Computed values

Ta2Pt in I4/mcm was studied in rSCAN, where its density of states within about 0.2 eV of the Fermi energy equals 0.644 states/eV per atom. Within r2SCAN+D3(BJ), Pd6Cd in R-3 (on the lattice of Pd6In) is found to have a density of states within about 0.2 eV of the Fermi energy of 1.006 states/eV per atom. Within rSCAN, full-Heusler LuNi2Sn is found to have a density of states within about 0.2 eV of the Fermi energy of 0.609 states/eV per atom and an avg. Fermi velocity vF of 4.091 10⁵ m/s. TaNb3Mo3Al in R3 (+1.5% biaxial strain in the (11-20) plane) was studied in GGA-PBEsol, where its density of states within about 0.2 eV of the Fermi energy equals 0.616 states/eV per atom, its E(ε) − E(0) equals 7.243 meV/atom and its mean in-plane normal stress in the tension-positive convention equals 4.891 GPa. Within DFT-LDA, HfTaSnTe6 in P3m1 (+3% uniaxial strain along [11-20]) is found to have a density of states within about 0.2 eV of the Fermi energy of 0.525 states/eV per atom. MnCo3Pt2Ni2 in P-4m2 (at 8 GPa) was studied in HSE, where its density of states within about 0.2 eV of the Fermi energy equals 0.368 states/eV per atom, its near-EF spin polarization equals -37.38 % and its highest spin magnetic moment among all atomic sites equals 4.040 μ_B. Within r²SCAN, MnNi7 in I4/mmm is found to have a density of states within about 0.2 eV of the Fermi energy of 0.840 states/eV per atom, a near-EF spin polarization of -69.69 % and a highest spin magnetic moment among all atomic sites of 3.541 μ_B. Within WC, TiRh7 in Fm-3m (remark: doubtful: the k-mesh, or the interpolation on it, may be too coarse) is found to have a density of states within about 0.2 eV of the Fermi energy of 0.887 states/eV per atom. Within GGA-PBEsol, CoRuP2 in P21/m is found to have a density of states within about 0.2 eV of the Fermi energy of 0.414 states/eV per atom. Within rev-vdW-DF2, tungsten(IV) selenide in P21/m (remark: doubtful) is found to have a density of states within about 0.2 eV of the Fermi energy of 0.188 states/eV per atom. Within DFT-LDA, As4SSe5 in C2/m is found to have a density of states within about 0.2 eV of the Fermi energy of 0.164 states/eV per atom. Within r²SCAN, elemental iron in Fm-3m (+1% uniaxial strain along [111]) is found to have a density of states within about 0.2 eV of the Fermi energy of 0.811 states/eV per atom, an avg. Fermi velocity vF of 4.453 10⁵ m/s and a near-EF spin polarization of -67.07 %.